DFT results

Crystal; Case; Method; Remark; Nuclear quadrupole coupling constant C_Q of ¹⁷O [MHz]; Quadrupolar asymmetry parameter ηQ
low-density amorphous structure of InGaZnO4 at 4.75 grams per cubic centimetre; O atom (bonded to 2 In and 1 Ga at 1.82 to 2.17 Å), quenched, defect-free, sample ID 5; r2SCAN; "such values missed their lab check; a learned potential made the glass"; 4.91; 0.17